B₂Cr₂Ni (space group Immm), Pt at the Ni position, 1 of 7 replaced
functional: r²SCAN+rVV10
D(E) averaged from about 0.4 eV below to about 0.4 eV above EF: 0.603 states/eV per atom

KPZn (space group P6₃/mmc), Ge at the P position, 1 of 8 replaced
functional: GAM
remark: doubtful: the moment doesn't fit the electron count, so bands are partly filled on this k-mesh
total spin moment ms of the cell: 0.556 μB
highest spin moment of any atom: 0.124 μB

C₂N₂Nb₃Ta₅ (space group P3m1), neutral Ta vacancy defect (site 3 of 5), 48-site supercell
functional: r2SCAN meta-GGA
average outward breathing displacement of the defect's nearest neighbours: 0.036 Å
maximum host-atom displacement: 0.075 Å

Ga₃In₃PSb₅ (space group Pmm2), neutral antisite Ga on the Sb sublattice (site 2 of 3), 24-atom simulation cell, with respect to the elemental phases
functional: SevenNet-0 (machine-learned potential)
ΔEf: 0.68 eV

Co₂Sc₂Si (space group Immm), (100) surface, 3.8 Å thick film
functional: DFT-LDA
electron work function: 3.80 eV

CeSiO4 (space group I41/amd), (110) surface, 4.9 Å film
functional: HSE06 hybrid DFT
electron affinity χ: 4.97 eV

TaMoSi (space group Ima2), (010) surface, 12.0 Å film
functional: HSE06 hybrid DFT
remark: doubtful: it includes the strain energy of another functional's geometry
specific surface energy: 3.22 J/m²

PdNi3 (space group P4/mmm)
functional: r2SCAN meta-GGA
calculated band gap Eg: 0.00 eV

AuBiO₂ (space group C2/m), neutral antisite Bi on the Au sublattice (site 2 of 2), 32-atom simulation cell, with respect to the elemental phases
functional: HSE06 hybrid DFT
remark: doubtful: it includes the strain energy of another functional's geometry
ΔEf: 0.69 eV

Pt3Sb2 (space group Ibam), (110) surface, 16.7 Å film
functional: DFT (PBEsol)
calculated band gap Eg: 0.00 eV

AlCuIrTi (space group F4̄3m), (110) surface, 10.7 Å thick film
functional: HISS+SOC
D(E) averaged from about 0.2 eV below to about 0.2 eV above EF: 0.436 states/eV per atom

LiO₃Ru (space group Pnma)
functional: r²SCAN+D3(BJ)-ATM
V/N: 9.3 Å3/atom